Calculations on a Si dopant on a Hf site adjacent to a W dopant on a Hf site in monoclinic ordered Hf0.5Zr0.5O2 in No. 7 (atomically ordered alloy) with hybrid DFT (HSE06) yield an Eb for Si_Hf^{+1} + W_Hf^{+2} → (Si_Hf–W_Hf)^{+3} (energy cost of separating the pair) of 0.31 eV, an Eb for Si_Hf^{0} + W_Hf^{+2} → (Si_Hf–W_Hf)^{+2} (energy cost of separating the pair) of 0.70 eV, an Eb for Si_Hf^{0} + W_Hf^{+1} → (Si_Hf–W_Hf)^{+1} (energy cost of separating the pair) of 0.49 eV, an Eb for Si_Hf^{0} + W_Hf^{0} → (Si_Hf–W_Hf)^{0} (energy cost of separating the pair) of 0.08 eV and an Eb for Si_Hf^{0} + W_Hf^{-1} → (Si_Hf–W_Hf)^{-1} (energy cost of separating the pair) of 0.40 eV.

With DFT (r2SCAN), we obtain for the (111) surface of VW2Al in Ama2 (ending in half a plane of Al over VW) a vacuum work function of 4.53 eV.

Calculations on Ga on Zn's site in ZnGa2Se4 in P-42m (in the growth that favours it most) with r²SCAN with HSE06 band edges yield a formation energy (charge +1, Fermi level at VBM) of -1.31 eV, a formation energy (charge 0, Fermi level at VBM) of 0.84 eV and a formation energy (charge -1, Fermi level at VBM) of 3.60 eV.

Calculations on a N dopant on an O site in cubic yttrium(III) oxide with hybrid DFT (HSE06) yield a 300 K emission peak width (FWHM) for capture of a CBM electron by the 0 charge state of 0.64 eV.

Calculations on the tetragonal C12H16AgBF4N4O2 (110) surface in No. 81 (terminated by F over HF, AgB, F (out of HF) and N, from the bulk band edges) with r²SCAN+rVV10 yield an electron affinity of 2.52 eV.

With DFT (r2SCAN), we obtain for the (100) facet of calciborite (calcium metaborate) (terminated by CaO (out of CaO3) over B, 2 O (out of CaO3), B2O2 and CaO3) (remark: The electron affinity lies outside the usual range, so it may be wrong) a displacement of surface oxygen atoms away from the middle of the slab of 0.03 Å and a displacement of surface calcium atoms away from the middle of the slab of -0.24 Å.

Calculations on a random alloy of V0.75Mn0.25O2 in Pmma with r²SCAN+U yield a ΔE_mix of -5.6 meV per atom, an enthalpic interaction parameter of -0.090 eV per shared site, a spin magnetisation per atom of 0.25 μB per atom, a density of 4.79 g/cm3 and a relative volume deviation from Vegard's law of -0.1 %.

Calculations on Al migration by the vacancy mechanism in HfO2 in P21/c (monoclinic, on Hf's site, paired with a vacancy of Hf, charge -5) with hybrid DFT (HSE06) (remark: The guest and the vacancy have formal charges of one sign, so they may repel, and be kept together only by the definition) yield a migration barrier Em in the [0 0 1] direction of 2.15 eV and a maximum saddle-point energy of jumps in which the solute moves of 1.33 eV.